First-principles data

crystal	symmetry	system	method	result
Bi3InSe3Te3	-	atomically thin sheet	DFT (PBE)	mean NN distance 2.897 Å; separation of the outermost nuclei along the surface normal 7.446 Å; lattice parameter along the a axis 4.241 Å; cell parameter along the b axis 7.484 Å; average nearest-neighbor distance at the 6-coordinate In site 3.094 Å
PbHgSTe	P3m1, trigonal	lattice fixed to that of CdHgSTe	DFT (PBE)	mean NN distance 2.764 Å; average nearest-neighbor distance at the 4-coordinate Pb site 2.985 Å
SiTi	I-4m2, tetragonal	lattice fixed to that of SiSn	DFT (PBE)	mean NN distance 2.782 Å; average nearest-neighbor distance at the 6-coordinate Ti site 2.874 Å
RbKS3	Cmc2_1, orthorhombic	+3% uniaxial deformation along [001], cell otherwise fixed	DFT (PBEsol)	mean NN distance 2.537 Å; shortest K–X distance (X in the first shell) 3.104 Å; longest K bond length in the first coordination shell 3.732 Å
In2O2Te	I4/mmm, tetragonal	lattice fixed to that of Bi2O2Te	DFT (PBEsol)	mean NN distance 2.489 Å; average nearest-neighbor distance at the 4-coordinate In site 2.229 Å
YInAl2O6	R32, rhombohedral	lattice fixed to that of LaYAl2O6	DFT (PBEsol)	mean NN distance 1.974 Å; average nearest-neighbor distance at the 3-coordinate In site 2.128 Å
KHgSb	P6_3/mmc, hexagonal	-4.5% uniaxial deformation along [1-100], cell otherwise fixed	DFT (PBEsol)	mean NN distance 3.020 Å; shortest Sb–X distance (X in the first shell) 2.710 Å; longest Sb bond length in the first coordination shell 2.712 Å
Sc3TiN4	Pm-3m, cubic	+3% uniaxial deformation along [111], cell otherwise fixed	DFT (PBEsol)	mean NN distance 2.218 Å; shortest Sc–X distance (X in the first shell) 2.218 Å; longest Sc bond length in the first coordination shell 2.218 Å
cubic perovskite thallium manganese trifluoride	-	+2.25% uniaxial deformation along [001], cell otherwise fixed	r2SCAN meta-GGA	mean NN distance 2.299 Å; shortest Tl–X distance (X in the first shell) 2.991 Å; longest Tl bond length in the first coordination shell 3.024 Å
layered lithium niobite	-	+1% (0001) biaxial strain, out-of-plane dimension fixed	DFT (PBE)	mean NN distance 2.149 Å; shortest O–X distance (X in the first shell) 2.147 Å; longest O bond length in the first coordination shell 2.155 Å
SrYZnTaO6	F-43m	on the lattice of SrLaZnTaO6	DFT (PBE)	mean NN distance 2.163 Å; average nearest-neighbor distance at the 12-coordinate Y site 2.855 Å
Ga3Al3P5As	P3m1, trigonal	lattice fixed to that of In3Al3P5As	DFT (PBEsol)	mean NN distance 2.464 Å; average nearest-neighbor distance at the 4-coordinate Ga site 2.472 Å
HfZrSi2O8	Pmm2	on the lattice of HfZrTi2O8	DFT (PBEsol)	mean NN distance 2.022 Å; average nearest-neighbor distance at the 8-coordinate Si site 2.070 Å
AgInS2	P3m1	on the lattice of AgInSe2	DFT (PBEsol)	mean NN distance 2.515 Å; average nearest-neighbor distance at the 4-coordinate S site 2.632 Å
HfTaN2	P-6m2, hexagonal	lattice fixed to that of HfWN2	DFT (PBE)	mean NN distance 2.234 Å; average nearest-neighbor distance at the 6-coordinate Ta site 2.216 Å
Pt2CuPb	Fm-3m, cubic	lattice fixed to that of Pt2CuHg	DFT (PBEsol)	mean NN distance 2.714 Å; average nearest-neighbor distance at the 8-coordinate Pb site 2.714 Å